r2SCAN meta-GGA run on Co4Hf5Zn [P4/mmm] finished: density of states at the Fermi level = 0.40 per eV per atom
r2SCAN meta-GGA run on vanadium diantimonide (VSb2) [I4/mcm] finished: density of states at the Fermi level = 0.46 per eV per atom
r2SCAN meta-GGA run on CuPd4Sb3Sr2 [P-4m2] finished: density of states at the Fermi level = 0.46 per eV per atom
r²SCAN+rVV10 run on Cs3PbCe3Te8 [R-3m] finished: density of states at the Fermi level = 0.77 per eV per atom
r2SCAN meta-GGA run on Zr4CrZn3 [P4/mmm] finished: density of states at the Fermi level = 0.54 per eV per atom
r2SCAN meta-GGA run on La3N3Ni2Si2 [I4/mmm] finished: density of states at the Fermi level = 0.37 per eV per atom
r²SCAN+U run on CeYbSi2O7 [C2] finished: density of states at the Fermi level = 0.90 per eV per atom
r2SCAN meta-GGA run on BaCaIrLa2 [P4/mmm] finished: density of states at the Fermi level = 0.73 per eV per atom
r2SCAN meta-GGA run on Hf3CoCu2Al3 [P-62m] finished: density of states at the Fermi level = 0.58 per eV per atom
r2SCAN meta-GGA run on CoFeP2Zr4 [Pm] finished: density of states at the Fermi level = 0.54 per eV per atom
r2SCAN meta-GGA run on SmRh2Si2 [I4/mmm] finished: density of states at the Fermi level = 0.45 per eV per atom
r2SCAN meta-GGA run on Ir2Sc3Y2 [C2/m] finished: density of states at the Fermi level = 0.89 per eV per atom